Si diffusion along the Σ7 (321)[-111] symmetric tilt grain boundary in bcc W
functional: RPBE
remark: the same calculation in r2SCAN missed its lab check
ΔE_sub of Si relative to the most stable Si state there: 0.00 eV
relative energy of the substitutional Si–vacancy pair on W sites, referenced to the most stable Si state there: 1.58 eV
ΔE_int for Si (interstitial or interstitialcy, relative to the most stable Si state there): 0.37 eV